DFT results

Calculations on TiNiAl6 (C2) (-2.4% uniaxial strain along [100]) with HSEsol yield a volume of 14.4 Å³ per atom.